Calculated properties

crystal	space group	functional	result
tetragonal Ta₂VW₅	I4/mmm	r²SCAN	electronic DOS at the Fermi energy 0.47 per eV per atom
trigonal Ga₂InPd₂	P-3m1	r²SCAN	bulk modulus 107 GPa
orthorhombic Ba₄OSbSn	Cmcm	HSE	computed bandgap energy 0.0 eV
orthorhombic AsRh₅Zr₂	Pbam	r²SCAN	wavelength of the dip in reflectivity 420 nm; R at the reflectance dip 52 %
monoclinic F₄Sn	P2₁/c	r2SCAN+rVV10	density-of-states mass md* for holes 9.1 m0; effective valence band density of states (300 K) 6.9e+20 per cm³; splitting of the top two valence bands 0.01 eV
trigonal Mg₃Pd₄Sn₂	P-3m1	r²SCAN	volume 17 Å³/atom
tetragonal Nb₂TaZn	P4/mmm	r²SCAN	plasma frequency 4.80 eV; √⟨v_F²⟩ 4.18 ×10⁵ m/s; product of electrical resistivity ρ and carrier mean free path λ 9.78 ×10⁻¹⁶ Ω m²; minimum plasma frequency 4.39 eV; ωp,max 5.00 eV; resistivity × MFP along the best axis 8.91 ×10⁻¹⁶ Ω m²
monoclinic Al₃Ni₂Y₂	C2/m	r²SCAN	electric field gradient Vzz at Y -7.58 ×10²¹ V/m²; ηQ(Y) 0.69; electric field gradient Vzz at Ni 1.95 ×10²¹ V/m²; ηQ(Ni) 0.16; modulus of the nickel nuclear quadrupole coupling e²Qq/h 7.62 MHz; maximum nickel nuclear quadrupole resonance (NQR) frequency 3.83 MHz